When the (101) surface plane of tetragonal BaCu₂S₂ (space group I4₁/amd, #141) is calculated with r2SCAN, the E_surf is 0.5 J/m2.
When the (110) surface plane of orthorhombic Ca₂Zn₂Si₃ (space group Cmcm, #63) is calculated with r2SCAN, the E_surf is 0.8 J/m2.
We ran r2SCAN on the (111) surface plane of orthorhombic Mo₃Mn₃B₈ (space group Pmm2, #25) and found that its E_surf is 2.1 J/m2.
We ran r2SCAN+rVV10 on the (001) surface plane of orthorhombic ZrNb₂H₆ (space group Immm, #71) and found that its E_surf is 1.9 J/m2.
We ran r2SCAN on the (111) surface plane of Cu3Au-type Zr₃In and found that its E_surf is 1.7 J/m2.
We ran r2SCAN on the (10-11) surface plane of hexagonal Sr₂PdGa₃ (space group P6/mmm, #191) and found that its E_surf is 0.8 J/m2.
When the (121) surface plane of orthorhombic CaZn₂ (space group Imma, #74) is calculated with r2SCAN, the E_surf is 0.9 J/m2.
We ran r2SCAN+rVV10 on the (10-17) surface of smithsonite (ZnCO3) (space group R-3c) and found that its E_surf is 0.8 J/m2.
We ran r2SCAN+rVV10 on the (001) surface plane of monoclinic NaSr₂AlP₃ (space group C2/m, #12) and found that its E_surf is 0.9 J/m2.
We ran r2SCAN on the (01-15) surface plane of ilmenite nickel titanate (space group R-3, #148) and found that its E_surf is 1.2 J/m2.
When the (110) surface plane of cubic Pb₂Y₂O₇ (space group Fd-3m, #227) is calculated with r2SCAN, the E_surf is 1.1 J/m2.
When the (20-25) surface plane of rhombohedral Fe₆Co (space group R-3m, #166) is calculated with r2SCAN, the E_surf is 2.8 J/m2.
When the (100) surface plane of inverse perovskite Sr₃SnO is calculated with r2SCAN, the E_surf is 0.9 J/m2.
We ran r2SCAN+rVV10 on the (201) surface plane of monoclinic YSb₃Se₆ (space group P2₁/m, #11) (remark: perhaps lowered by a distortion) and found that its E_surf is 0.3 J/m2.
We ran r2SCAN on the (20-21) surface plane of hexagonal titanium arsenide (TiAs) (space group P6₃/mmc, #194) and found that its E_surf is 1.2 J/m2.
We ran r2SCAN+rVV10 on the (100) surface plane of cubic SrPtSi (space group P2₁3, #198) and found that its E_surf is 1.4 J/m2.